Within r2SCAN, Cu8Ga7SbO16(120) (C2/m) is found to have a surface energy γ of 0.47 J/m2. Within r2SCAN+rVV10, LiAgIn2Te4(102) (I-4) is found to have a surface energy γ of 0.44 J/m2. Within r2SCAN, the (30-31) surface of CaCu3Al2 (P6/mmm) is found to have a surface energy γ of 1.30 J/m2. The (112) surface of AgMgGaTe3 (Cm) was studied in r2SCAN, where its surface energy γ equals 0.31 J/m2. Li2CuCo2O6(021) (C2/m) was studied in r2SCAN, where its surface energy γ equals 1.10 J/m2. Within r2SCAN, Th2C(10-17) (R-3m) is found to have a surface energy γ of 0.98 J/m2. Within r2SCAN, PbBiVO5(310) (C2/m) is found to have a surface energy γ of 0.43 J/m2. BaSrLa8Si6O26(0001) (P3) was studied in r2SCAN, where its surface energy γ equals 0.88 J/m2. CaAu2(011) (Imma) was studied in r2SCAN, where its surface energy γ equals 0.73 J/m2. Within r2SCAN, the (111) surface of Pt6ZnIn (P4/mmm) is found to have a surface energy γ of 1.64 J/m2. The (11-20) surface of Hf5NiSb3 (P63/mcm) (no spin) was studied in r2SCAN+rVV10, where its surface energy γ equals 1.63 J/m2. Within r2SCAN, Gd2HgS4(111) (Fd-3m) is found to have a surface energy γ of 0.55 J/m2. Within r2SCAN, Fe3Ir13(111) (Amm2) is found to have a surface energy γ of 2.35 J/m2. Within r2SCAN, NbP(112) (I4_1md) is found to have a surface energy γ of 2.21 J/m2. The (321) surface of Nb4FeP (I422) was studied in r2SCAN, where its surface energy γ equals 2.54 J/m2. Ca3Zr2O7(011) (Cmcm) was studied in r2SCAN (remark: perhaps lowered by a distortion), where its surface energy γ equals 1.14 J/m2.